Simulation summary

Calculations on a substitutional Si impurity at the Hf site neighboring a substitutional Ta impurity at the Hf site in polar orthorhombic hafnium oxide [Pca21] with hybrid DFT (HSE06) (remark: the host may rearrange around Si_Hf–Ta_Hf(+3)) yield a net spin moment (charge +3) of 2 μB. With hybrid DFT (HSE06), we obtain for a substitutional Ga impurity at the Ge site neighboring a substitutional N impurity at the O site in argutite (germanium dioxide) a net spin moment (charge -1) of 1 μB and a net spin moment (charge -2) of 0 μB. Calculations on a substitutional S impurity neighboring a vacancy in silicon-I with hybrid DFT (HSE06) yield a net spin moment (charge +1) of 1 μB and a net spin moment (charge -1) of 1 μB. Calculations on F on N's site next to Mn on Ga's site in wurtzite GaN [P63mc] with hybrid DFT (HSE06) yield a net spin moment (charge +2) of 4 μB, a net spin moment (charge +1) of 5 μB and a net spin moment (charge -1) of 5 μB. With hybrid DFT (HSE06), we obtain for a substitutional Be impurity at the Ga site neighboring a substitutional F impurity at the O site in β-gallium oxide [C2/m] a net spin moment (charge +1) of 1 μB and a net spin moment (charge 0) of 0 μB. Calculations on C on O's site next to C on O's site in α-Al2O3 [R-3c] with hybrid DFT (HSE06) (remark: C_O–C_O(+6) may not be converged; a level of C_O–C_O may be missing) yield a net spin moment (charge +6) of 0 μB. With hybrid DFT (HSE06), we obtain for a substitutional C impurity at the O site neighboring a substitutional Hf impurity at the Si site in alpha-quartz silica (remark: C_O–Hf_Si(+4) can rearrange into a lower defect; C_O–Hf_Si(+4) has rearranged away from the named sites; C_O–Hf_Si(+4) may not be converged; the host may rearrange around C_O–Hf_Si(+4)) a net spin moment (charge +4) of 0 μB. With hybrid DFT (HSE06), we obtain for a substitutional P impurity at the Ge site neighboring a missing Ge atom in zinc-blende SiGe (chemically ordered alloy) (remark: P_Ge–v_Ge(0) can rearrange into a lower defect; P_Ge–v_Ge can rearrange into a lower defect) a net spin moment (charge 0) of 1 μB. Calculations on Ga on Si's site next to a vacancy of Si in 4H-SiC [P63mc] with hybrid DFT (HSE06) (remark: Ga_Si–v_Si(-4) may not be converged; Ga_Si–v_Si can rearrange into a lower defect) yield a net spin moment (charge -4) of 1 μB. Calculations on a substitutional S impurity neighboring a substitutional S impurity in diamond-cubic germanium with hybrid DFT (HSE06) yield a net spin moment (charge +2) of 0 μB. With hybrid DFT (HSE06), we obtain for a substitutional Si impurity at the Ga site neighboring a substitutional Zn impurity at the Ga site in zinc-blende gallium arsenide [F-43m] a net spin moment (charge 0) of 0 μB. With hybrid DFT (HSE06), we obtain for a substitutional La impurity at the Zr site neighboring a substitutional Sr impurity at the Zr site in monoclinic zirconia [P21/c] (remark: the host may rearrange around La_Zr–Sr_Zr(-1)) a net spin moment (charge -1) of 0 μB.